{"compound": "gamma-Si₃N₄", "method": "GGA-PBEsol", "remark": "doubtful: it includes the strain energy of another functional's geometry", "energy relative to the P63/m structure [meV/atom]": 70.78}